AlSb (aluminum antimonide) in #187, at the lattice parameters of InSb by GGA-PBE => calculated bandgap energy 0.00 eV [experimental value: unstrained AlSb (zincblende, F-43m): band gap = 1.63 eV]
Zr2N2O in #139, at a pressure of 1.5 GPa by HSE06@PBE => calculated bandgap energy 2.95 eV
Ta2NbAl6 in C222 by revPBE => calculated bandgap energy 0.00 eV
BC8 tin by DFT-LDA => calculated bandgap energy 0.00 eV [experimental value: Sn (α): band gap = 0.0 eV (0 K, direct)]
K2SeOF4 in Cmcm by PBE0@PBE => calculated bandgap energy 7.59 eV
Sn5STe4 in I4/mmm by vdW-DF-C09 => calculated bandgap energy 0.00 eV
ordered Sc0.875In0.125N in #166 by revPBE => calculated bandgap energy 0.27 eV
Na3SbAs2Cl2 in #42, at a pressure of 6 GPa by GGA-PBEsol => calculated bandgap energy 0.00 eV
Cd3ZnSe2Te2 in #156 by GGA-PBE => calculated bandgap energy 0.25 eV
MoGeSi in I4mm, +3% uniaxial strain along [110] by GGA-PBEsol => calculated bandgap energy 0.00 eV
Cd2ZnS2Se in #156, +0.75% (0001) biaxial strain by GGA-PBE => calculated bandgap energy 0.74 eV
GeMn2O4 in Fd-3m by GGA-PBEsol (remark: not the ground state) => calculated bandgap energy 0.00 eV
CuAu-I ordered InGaAs2 in P-4m2, -0.75% biaxial strain in the (001) plane by GGA-PBE => calculated bandgap energy 0.00 eV [experimental value: Ga0.5In0.5As (alloy, F-43m): band gap = 0.72 eV (polycrystal, 300 K, direct, n = 5e16 to 2.5e18 cm-3, photoconductivity)]
MoSSe, two-dimensional crystal, uniaxially strained in-plane by -0.75%, normal to a shortest lattice vector by HSE06@PBE => calculated bandgap energy 2.28 eV
Sb2TiFeO6 in #25 by LAK (remark: not the ground state) => calculated bandgap energy 0.00 eV
fluorite TiO2 in Fm-3m by DFT-LDA => calculated bandgap energy 0.97 eV [experimental value: TiO2 (phase not stated): band gap = 3.1 eV (approximate)]